First-principles data

Task: estimate the DFT (LDA) result for the (010) surface of CdHg2Zn2Te5 (Cm) (6.6 Å film).
Answer: ionization potential (IP) 5.21 eV

Task: estimate the MACE-MPA-0 (machine-learned potential) result for ZrCoH3 (Cmcm).
Answer: atomic volume 7.8 Å^3/atom

Task: estimate the DFT-PBEsol result for neutral V_K in KH2OBr3 (Pc, no. 7) (28-atom simulation cell).
Answer: total magnetic moment per cell 1 μB and maximum atom-resolved spin moment 0.126 μB

Measurements on bulk TaNO (P21/c) find a band gap of 2.5 eV (approximate value).
Task: estimate the PBE0@PBE result for the (001) surface of beta-TaNO (P21/c) (5.1 Å film).
Answer: calculated electronic band gap 3.95 eV

Q: What does vdW-DF-C09 give for a neutral Sn-on-Bi antisite in SnBiSbTe4 (R3m) (28-atom cell, from the pure elements) (remark: doubtful: it includes the strain energy of another functional's geometry)?
A: The energy of formation is -0.05 eV.

Q: What does PW91 give for MgScPtSi (P63mc, no. 186)?
A: The density of states within about 0.2 eV of the Fermi energy is 0.286 states/eV per atom.

Task: estimate the DFT-PBEsol result for dhcp palladium(0001) surface (P63/mmc, no. 194) (slab thickness = 6.8 Å).
Answer: nearest-neighbor distance averaged over all atoms 2.733 Å, vertical distance between the film's topmost and bottommost nuclei 4.484 Å and shortest nearest-neighbor distance 2.733 Å

Task: estimate the DFT-PBE result for Ga2Al2P3As(11-20) surface (R3m, no. 160) (slab thickness = 7.9 Å).
Answer: ionization potential (IP) 5.46 eV

Task: estimate the PBE+D3(BJ) result for neutral V_Cd (next to 2 Cl and 4 I) in Cd2I3Cl (R-3m, no. 166) (24-atom simulation cell) (remark: doubtful: the moment doesn't fit the electron count, so bands are partly filled on this k-mesh).
Answer: total magnetic moment per cell 1.335 μB and maximum atom-resolved spin moment 0.146 μB

Task: estimate the PBE+D3(BJ) result for MgZnCl4 (C2/m, no. 12).
Answer: mean interlayer spacing ⟨d⟩ 5.843 Å

Task: estimate the DFT-PBE result for Sr2ZrSnO6(100) surface (P4/mbm, no. 127) (slab thickness = 8.7 Å).
Answer: ionization potential (IP) 5.92 eV

Q: What does DFT-PBE give for K5Cl3Br2(100) surface (C2/m, no. 12) (slab thickness = 6.6 Å)?
A: The calculated Eg^dir is 3.257 eV.

Task: estimate the SevenNet-0 (machine-learned potential) result for ScZnAlO4 (R3m, no. 160).
Answer: bulk modulus B 166 GPa

Q: What does DFT (LDA) give for the (11-20) surface of PbSiGe2 (R3m) (10.6 Å film)?
A: The WF is 4.76 eV.

Task: estimate the DFT-PBEsol result for neutral V_Sn in a sheet of tin monoxide (36-atom simulation cell).
Answer: separation of the outermost nuclei along the surface normal 2.442 Å, average outward displacement of the defect's nearest neighbors 0.275 Å and maximum displacement of a host atom from its unrelaxed position 0.277 Å

Q: What does DFT-PBE give for BaCa2PbO (P4/mmm, no. 123)?
A: The formation enthalpy is -1.40 eV/atom.